| formula | space group | theory | result |
|---|---|---|---|
| CuFeLaC | P4/nmm | r2SCAN+SOC | m_orb(Fe) for M ∥ c 0.016 μB |
| Fe3Pt4Cu2 | C2/m | r2SCAN+SOC | orbital moment μL of Cu for spins parallel to [1 0 0.27] -0.001 μB; orbital moment μL of Cu for b-axis magnetisation -0.003 μB |
| MnTl2NaCl6 | I4/m | r2SCAN+SOC | m_orb(Mn) for M ∥ c -0.007 μB; orbital moment μL of Mn for spins parallel to [0.69 1 0] 0.005 μB |
| PtFe3 | Pmmm | r2SCAN+SOC | m_orb(Pt) for M ∥ c 0.099 μB |
| AlRh4Fe2Mg | P4/mmm | r2SCAN+SOC | m_orb(Rh) for M ∥ c 0.035 μB; Rh orbital moment for magnetization along the a axis 0.035 μB |
| Fe2Ga | P63/mmc | r2SCAN+SOC | m_orb(Ga) for M ∥ c -0.003 μB; Ga orbital moment for magnetization along the a axis -0.002 μB |
| Al4MnCr | P4/mmm | r2SCAN+SOC | m_orb(Cr) for M ∥ c 0.002 μB; m_orb(Mn) for M ∥ c 0.021 μB; Cr orbital moment for magnetization along the a axis 0.003 μB; Mn orbital moment for magnetization along the a axis 0.024 μB |
| MnPSe3 | R-3 | r2SCAN+SOC | m_orb(Mn) for M ∥ c 0.010 μB; Mn orbital moment for magnetization along the a axis 0.015 μB |
| MnV8 | I4/mmm | r2SCAN+SOC | m_orb(Mn) for M ∥ c 0.008 μB; Mn orbital moment for magnetization along the a axis 0.008 μB |
| CrNbSi | P-62m | r2SCAN+SOC | m_orb(Nb) for M ∥ c -0.001 μB; m_orb(Cr) for M ∥ c -0.010 μB; Cr orbital moment for magnetization along the a axis -0.003 μB |
| Sc2Fe2CP2 | C2/m | r2SCAN+SOC | orbital moment μL of Fe for spins parallel to [1 0.93 0.06] 0.027 μB; orbital moment μL of Fe for spins parallel to [−0.18 1 −0.16] 0.016 μB |
| ferric borate | Pnma | r2SCAN+SOC | m_orb(Fe) for M ∥ c 0.016 μB; orbital moment μL of Fe for b-axis magnetisation 0.015 μB |
| MnMg4O5 | C2/m | r2SCAN+SOC | orbital moment μL of Mn for spins parallel to [0.66 −0.02 1] 0.002 μB; orbital moment μL of Mn for spins parallel to [1 −0.20 −0.98] 0.003 μB |
| InFe2Ti3 | P4/mmm | r2SCAN+SOC | m_orb(Fe) for M ∥ c 0.033 μB; Fe orbital moment for magnetization along the a axis 0.036 μB |
| Zn6AgMn | P4/mmm | r2SCAN+SOC | m_orb(Mn) for M ∥ c 0.010 μB; Mn orbital moment for magnetization along the a axis 0.011 μB |
| Ni10ZrY | Pmmm | r2SCAN+SOC | m_orb(Y) for M ∥ c -0.004 μB; m_orb(Zr) for M ∥ c -0.006 μB |